DFT results

- tetragonal Cs1 K1 Mg2 Sb2 (No. 99), Cuᵢ (q = 0) defect, 24-atom host supercell, chemical potentials taken from the elemental phases: HSE06 (remark: doubtful: it includes the strain energy of another functional's geometry) energy of formation 1.92 eV
- orthorhombic Mo2 Se8 V1 W1 (No. 25), Wᵢ (q = 0) defect, 24-atom host supercell, chemical potentials taken from the elemental phases: LDA (remark: doubtful: it includes the strain energy of another functional's geometry) energy of formation 3.95 eV
- Mg3Al13 (Amm2), neutral Al-on-Mg antisite (next to 11 Al and 1 Mg), 32-atom cell, Mg-rich: AM05 (remark: doubtful: it includes the strain energy of another functional's geometry) energy of formation -0.11 eV
- Fe3PtNi8 (P2/m), neutral Ni vacancy (site 5 of 5), 24-atom cell, from the pure elements: WC (remark: doubtful: it includes the strain energy of another functional's geometry) energy of formation 2.10 eV